[PET-OMat-S (machine-learned potential)] monoclinic Ga₅AlP₃As₃ in Cm, monoclinic: softest optical mode frequency at q = 0 (negative if unstable) = 65.86 cm-1
[MACE-MPA-0 (machine-learned potential)] trigonal HgSiN₂ in P3m1, trigonal: softest optical mode frequency at q = 0 (negative if unstable) = 57.58 cm-1
[CHGNet 0.3.0 (machine-learned potential)] trigonal MgCdZnO₃ in P3m1, trigonal, +0.75% strain applied along the [11̄00] axis: softest optical mode frequency at q = 0 (negative if unstable) = 70.60 cm-1
[GGA-PBEsol] hexagonal LiFeN in P6₃mc, hexagonal, +1.5% strain applied along the [0001] axis: softest optical mode frequency at q = 0 (negative if unstable) = 57.24 cm-1
[r2SCAN meta-GGA] NiCu2Li in P4/mmm: softest optical mode frequency at q = 0 (negative if unstable) = 169.5 cm-1
[r2SCAN meta-GGA] cubic ThB₆ in Pm3̄m, cubic, (001)-plane biaxial strain: -1.6%: softest optical mode frequency at q = 0 (negative if unstable) = 187.5 cm-1
[SevenNet-l3i5+D3(BJ) (machine-learned potential)] trigonal LiCaGaAs₂ in P3m1, trigonal: softest optical mode frequency at q = 0 (negative if unstable) = 71.29 cm-1
[GGA-PBEsol] rhombohedral NaYF₄ in R3̄m, rhombohedral: softest optical mode frequency at q = 0 (negative if unstable) = 102.3 cm-1, orientationally averaged electronic relative permittivity εr,∞ = 2.226, orientationally averaged refractive index in the long-wavelength limit = 1.492, refractive index difference ne − no = 0.007
[r2SCAN meta-GGA] In2GaAs3 in I-4m2: softest optical mode frequency at q = 0 (negative if unstable) = 52.99 cm-1
[WC] orthorhombic Hg₂MgSe₂Te in Immm, orthorhombic: softest optical mode frequency at q = 0 (negative if unstable) = 35.31 cm-1
[GFN1-xTB (tight binding)] rhombohedral SnGe₂Si₇ in R3m, rhombohedral: softest optical mode frequency at q = 0 (negative if unstable) = 37.37 cm-1
[GGA-PBEsol] wurtzite GaN in P63mc: softest optical mode frequency at q = 0 (negative if unstable) = 137.9 cm-1, orientationally averaged electronic relative permittivity εr,∞ = 5.839, orientationally averaged refractive index in the long-wavelength limit = 2.416; vs experiment: electronic permittivity 5.3, refractive index 2.33